Simulation summary

dangling bond on a silicon atom with two Si and one O nearest neighbors, in the vicinity of the HfO<sub>2</sub>/Si(001) interface (0.6 Å into the Si from interface 2, the lower (001) face of Si against HfO2, total charge 0, reaction: Si• + H2O → Si-OH + H) was studied in HSE06 (remark: one path at one site in one model; the released atom ends up bonded, not free; an end point may not be fully relaxed; more than one step, with one saddle converged; not checked against measurements), where its energy of the transition state with respect to the neutral dangling bond plus free H<sub>2</sub>O equals 0.71 eV. Within r2SCAN+rVV10, a germanium dangling bond back-bonded to three germanium atoms near the interface of GeO<sub>2</sub> with Ge(001) (1.5 Å into the Ge from interface 2, total charge 0, reaction: Ge• + H2O → Ge-OH + H) (remark: one path at one site in one model; more than one step, with one saddle converged; not checked against measurements) is found to have an energy of the transition state with respect to the neutral dangling bond plus free H<sub>2</sub>O of 1.22 eV. a silicon dangling bond with three oxygen back bonds near the interface between SiO<sub>2</sub> and Si(001) (model 4) (3.3 Å into the amorphous SiO2 from interface 1, total charge 0, reaction: Si• + H2O → Si-OH + H) was studied in HISS (remark: one path at one site in one model; the bonds that change differ from those named; a higher saddle may be missing; only one step of a longer route, starting from an intermediate; not checked against measurements), where its energy of the transition state with respect to the neutral dangling bond plus free H<sub>2</sub>O equals 0.34 eV.